Formula & Case & Functional & Remark & Result \\
\hline
H2 adsorbed on Si(111)-(1×1)-H with monolayer H termination of the top Si atoms & undissociated, 0.87 molecules/nm² & r2SCAN+rVV10 & - & d_min(H_ads···H_surf), nonbonded 2.96 Å; largest change in H-H bond length on adsorption 0.001 Å \\
W(NtBu)2(NMe2)2 adsorbed on 4H-SiC(0001), with one OH on each top Si atom & undissociated, 0.56 molecules/nm² & r2SCAN+rVV10 & an idealized termination & d_min(H_ads···H_surf), nonbonded 2.04 Å \\
Hf(MeCp)2Me(OMe) adsorbed on TiN(111), with a full layer of NH in the places of the next N & coverage 0.68 per nm², intact & r2SCAN+rVV10 & an idealized termination & d_min(H_ads···H_surf), nonbonded 1.95 Å; maximum adsorption-induced Hf–C bond length change 0.027 Å; maximum adsorption-induced Hf–O bond length change 0.015 Å \\
SiH4 on α-cristobalite SiO2(101) with 2.4 trimethylsiloxy and 2.4 OH groups per nm² & undissociated, 0.61 molecules/nm² & r2SCAN+rVV10 & one of several forms of this termination & d_min(H_ads···H_surf), nonbonded 2.15 Å; maximum adsorption-induced Si–H bond length change 0.004 Å \\